## SnGaAlI6 (space group R3)
SevenNet-0+D3(BJ) (machine-learned potential) results
B0: 13 GPa